DFT results

r2SCAN gives interstitial Si in orthorhombic NiSi [Pnma] a change in the cell's net magnetic moment due to a single silicon interstitial of 0.00 μ_B.